HSE06 predicts that CaTlInBr3Cl (Cm) (remark: doubtful: it includes the strain energy of another functional's geometry) has an energy relative to the composition-weighted average of CaTlInBr4 and CaTlInCl4 in their Cm forms of 4.662 meV/atom.
PET-OMat-S (machine-learned potential) predicts that CGe2Si7 (#160) (remark: without LO-TO splitting) has an ω_max(Γ) of 617 1/cm.
r2SCAN predicts that YScIn2N4 (#12) (-1.2% isotropic strain within the (001) plane) has a lowest Γ-point phonon frequency excluding acoustic modes (imaginary reported as negative) of 122.1 1/cm, a mean electronic dielectric constant ε_∞ of 7.988 and a n_∞ (orientational average) of 2.826.
PBEsol predicts that Ag2LaInSi (#107) has a formation energy per atom of -0.41 eV atom⁻¹.
PBEsol predicts that Ca2Ti3O8 (#12) (15 GPa) has a calculated energy gap of 2.86 eV.
AM05 gives Mn2AuGe (#123) an atomic volume of 13.8 Å^3/atom.
r2SCAN gives MgBe2N2 (#164) a G_VRH of 181.9 GPa, a Young's modulus (Voigt–Reuss–Hill average) of 417.7 GPa, a C11 of 464.7 GPa, a C12 of 64.67 GPa and a C13 of 72.34 GPa.
PBEsol predicts that CaZn2 (Fd-3m) has a DOS within ~0.2 eV of E_F of 0.530 states/eV per atom, a Drude plasma energy ħω_p averaged over directions of 5.866 eV and a ⟨ρλ⟩ (orientational average) of 10.65 10⁻¹⁶ Ω m².
r2SCAN gives PbGe2Te3 (Cm) (+1% biaxial strain in the (001) plane) (remark: without LO-TO splitting) an ω_max(Γ) of 158 1/cm.
r2SCAN predicts that moganite (SiO2) (+1.5% isotropic strain within the (010) plane) has a calculated energy gap of 6.47 eV. Experimentally, unstrained SiO2 (amorphous, fused silica) has a band gap of 8.9 eV.
TPSS predicts that Nb2CuCS2 (#156) has a DOS within ~0.2 eV of E_F of 0.286 states/eV per atom.
HSE06 gives RhPd (#123) a calculated energy gap of 0.00 eV.